Calculated properties

Compound  System  Functional  Remark  Eth (thermochemical, 0 K) [eV]
gas-phase ion-pair formation e⁻ + CoCl2(tmeda) → CoCl2⁻ + tmeda⁺ + e⁻  tmeda: tetramethylethylenediamine  ωB97M-V//ωB97X-D3(BJ)  not checked against measurements  6.93
electron-induced dipolar dissociation of gaseous GaH3(NH3) into H⁻ and GaH2(NH3)⁺  -  PBE0-D3(BJ)//ωB97X-D3(BJ)  not checked against measurements  8.44
the gas-phase dissociative electron attachment e⁻ + NbOF3 → NbF3 + O⁻  -  PBE0-D3(BJ)//ωB97X-D3(BJ)  not checked against measurements; a ground state's spin is unsure  6.19
the gas-phase dissociative electron attachment e⁻ + GeHMe → GeH⁻ + CH3  -  B2GP-PLYP-D3(BJ)//ωB97X-D3(BJ)  not checked against measurements  1.57
gas-phase dissociative electron attachment e⁻ + AlMe(hfac) → AlMe + hfac⁻  hfac: hexafluoroacetylacetonato  ωB97M-V//ωB97X-D3(BJ)  not checked against measurements  1.22
the gas-phase dissociative ionization e⁻ + RhOI2 → RhOI + I⁺ + 2 e⁻  -  PBE0-D3(BJ)//ωB97X-D3(BJ)  not checked against measurements; includes a large, rough spin-orbit shift  12.37
electron-induced dipolar dissociation of gaseous NH2Br into Br⁻ and NH2⁺  -  B2GP-PLYP-D3(BJ)//ωB97X-D3(BJ)  not checked against measurements  9.88
gas-phase dissociative electron attachment e⁻ + SiH3(StBu) → SiH3⁻ + StBu  -  ωB97M-V//ωB97X-D3(BJ)  not checked against measurements  2.20
I⁻ formation from gas-phase SI by electron attachment with loss of atomic S  -  PBE0-D3(BJ)//ωB97X-D3(BJ)  not checked against measurements  -0.63
gas-phase dissociative ionization e⁻ + MoCl4(OMe) → MoCl3(OMe) + Cl⁺ + 2 e⁻  -  PBE0-D3(BJ)//ωB97X-D3(BJ)  not checked against measurements  15.35
electron-induced dipolar dissociation of gaseous TaHCl4 into H⁻ and TaCl4⁺  -  ωB97M-V//ωB97X-D3(BJ)  not checked against measurements  8.88
gas-phase dissociative electron attachment e⁻ + Ru(C4H6) → Ru⁻ + 1,3-C4H6  ligand: butadiene  CCSD(T)//ωB97X-D3(BJ)  not checked against measurements; some of this molecule's thresholds have a large triples correction; an atom's spin-orbit lowering may be too small  1.44
gas-phase dissociative ionization e⁻ + AlMe(NEtMe) → AlMe + NEtMe⁺ (rearranged) + 2 e⁻  -  ωB97M-V//ωB97X-D3(BJ)  not checked against measurements  7.37
dissociative electron attachment to gas-phase BeCl2 yielding Cl⁻ and BeCl  -  PBE0-D3(BJ)//ωB97X-D3(BJ)  not checked against measurements  1.91
electron-induced dipolar dissociation of gaseous ReO2H into O⁻ and Re(O)H⁺  -  ωB97M-V//ωB97X-D3(BJ)  not checked against measurements; a ground state's spin is unsure  13.74
gas-phase dissociative ionization e⁻ + Ru(CO)3(CNMe) → Ru(CO)2(CNMe) + CO⁺ + 2 e⁻  CNMe: methyl isocyanide  B2GP-PLYP-D3(BJ)//ωB97X-D3(BJ)  not checked against measurements  15.90
WF2⁺ + F + 2e⁻ channel in electron ionization of gaseous WF3  -  r2SCAN-D4//ωB97X-D3(BJ)  not checked against measurements; a ground state's spin is unsure  13.87
reaction SbH2(NCO)(g) + e⁻ → SbH2⁺(g) + NCO⁻(g) + e⁻  -  r2SCAN-D4//ωB97X-D3(BJ)  not checked against measurements  8.57
the gas-phase dissociative ionization e⁻ + WOCl3 → WOCl2 + Cl⁺ + 2 e⁻  -  PBE0-D3(BJ)//ωB97X-D3(BJ)  not checked against measurements; a ground state's spin is unsure  16.76
the gas-phase dissociative electron attachment e⁻ + CoF(CO) → CoF⁻ + CO  -  B2GP-PLYP-D3(BJ)//ωB97X-D3(BJ)  not checked against measurements  0.96
dissociative electron attachment to gas-phase GeH2(vinyl) yielding C2H3⁻ and neutral GeH2  -  B2GP-PLYP-D3(BJ)//ωB97X-D3(BJ)  not checked against measurements  2.01
the gas-phase dissociative electron attachment e⁻ + ZnMe(OSiMe3) → ZnMe⁻ + OSiMe3  -  B2GP-PLYP-D3(BJ)//ωB97X-D3(BJ)  not checked against measurements  3.93
the gas-phase dissociative electron attachment e⁻ + RuI2(CO)4 → RuI(CO)4 + I⁻  -  ωB97M-V//ωB97X-D3(BJ)  not checked against measurements  -0.76
gas-phase ion-pair formation e⁻ + InBr3(SMe2) → InBr2(SMe2)⁺ + Br⁻ + e⁻  -  r2SCAN-D4//ωB97X-D3(BJ)  not checked against measurements  6.77